| formula | space group | system | theory | magnetic moment of Cu [μB] |
|---|---|---|---|---|
| cubic Co | Fm-3m, cubic | copper as a solute on the (111) face, surface: vicinal (332) (unreconstructed), step: B (close-packed, triangular microfacet), terrace width: 11.3 Å, coverage: 1 Cu/7.3 Å of step, configuration: step-attached adatom | r2SCAN+rVV10 on rescaled PBEsol geometries | 0.0 |